DFT results

When the (110) surface of tetragonal Ir$_5$W$_4$Ta in No. 123 (slab thickness = 3.9 Å) is calculated with HSE06 (remark: doubtful: it includes the strain energy of another functional's geometry), the surface energy is 3.43 J/m². We ran PBEsol on the (010) surface of orthorhombic PtNbSi in No. 62 (slab thickness = 5.7 Å) and found that its surface energy is 2.60 J/m². When the (010) surface of IrIn3 in Pnma (4.2 Å film) is calculated with r2SCAN (remark: doubtful: it includes the strain energy of another functional's geometry), the surface energy is 0.97 J/m². We ran PET-OMAD-S (machine-learned potential) on the (100) surface of tetragonal CuPd$_7$As$_2$ in No. 139 (slab thickness = 4.0 Å) and found that its surface energy is 1.32 J/m². We ran r2SCAN on the (100) surface of Ca2Mg5Y in I4/mmm (13.3 Å film) and found that its surface energy is 0.74 J/m². When the (100) surface of Pd4Au3In2 in C2/m (8.3 Å film) is calculated with HSE06 (remark: doubtful: it includes the strain energy of another functional's geometry), the surface energy is 1.28 J/m². When the (100) surface of TaNi5 in C2/m (7.6 Å film) is calculated with r2SCAN, the surface energy is 2.62 J/m². We ran r2SCAN+SOC on the (110) surface of tetragonal IrMo in No. 123 (slab thickness = 3.9 Å) and found that its surface energy is 3.16 J/m². We ran HSE06 on the (100) surface of GdMn2Si2 in I4/mmm (5.8 Å film) (remark: doubtful: it includes the strain energy of another functional's geometry) and found that its surface energy is 1.63 J/m². We ran r2SCAN+D3(BJ) on the (100) surface of tetragonal VNbB in No. 139 (slab thickness = 4.9 Å) and found that its surface energy is 3.86 J/m². We ran PBEsol on the (010) surface of orthorhombic AgAuK$_2$O$_4$ in No. 38 (slab thickness = 6.4 Å) and found that its surface energy is 0.22 J/m². When the (11$\bar{2}$0) surface of hexagonal Al$_2$GaLa$_2$Ge in No. 187 (slab thickness = 4.3 Å) is calculated with HSE06 (remark: doubtful: it includes the strain energy of another functional's geometry), the surface energy is 1.23 J/m².